DFT results

| Formula | Symmetry | System | Functional | Mean radial shift ⟨Δr⟩ of the defect's first neighbours (negative if inward) [Å] | Maximum atomic displacement in the host lattice [Å] |
|---|---|---|---|---|---|
| Cd3HgZnS5 | P1 | neutral Zn on the Cd site (Zn_Cd) (site 1 of 3), calculated in a cell of 30 atoms | r2SCAN | -0.168 | 0.183 |
| In5Al3Sb8 | Pm | neutral Sb vacancy (V_Sb) (site 5 of 8), calculated in a cell of 32 atoms | r2SCAN | -0.235 | 0.844 |